DFT results

With r2SCANh, we obtain for MgHgTeSe in Cm (remark: doubtful: it includes the strain energy of another functional's geometry) an energy relative to the composition-weighted average of MgHgSe2 and MgHgTe2 in their Cm forms of -8.639 meV/atom.